DFT results

DFT (PBE) run on HfO2 (Pca21), (010) surface, 5.1 Å film finished: surface energy = 1.58 J/m2
DFT (r2SCAN) run on Al6 As3 P2 Sb1(0 1 0) surface (Cm, monoclinic), film thickness 6.1 Å finished: surface energy = 0.83 J/m2
SevenNet-l3i5 (machine-learned potential) run on Al2 Ni1 Pt1(1 1 0) surface (P4/mmm, tetragonal), film thickness 4.2 Å finished: surface energy = 1.28 J/m2
PET-OMAD-S (machine-learned potential) run on C1 W1(0 0 1) surface (Cmcm, orthorhombic), film thickness 5.9 Å finished: surface energy = 3.28 J/m2; vs measured: C1 W1 (P-6m2): mean surface energy = 2.8 J/m²